BEEF-vdW predicts that MnNiSn (Cmcm) (remark: doubtful: it includes the strain energy of another functional's geometry) has a formation energy of -0.1 eV per atom.

r2SCAN predicts that Cs4RbAgO2Se (P4/mmm) has a formation energy of -1.1 eV per atom.

PBEsol+D3 gives defect chalcopyrite HgIn2Se4 a formation energy of -0.5 eV per atom.

r2SCAN+D3(BJ) gives C26H17F2NO4 (P-1) (remark: doubtful: it includes the strain energy of another functional's geometry) a formation energy of -0.3 eV per atom.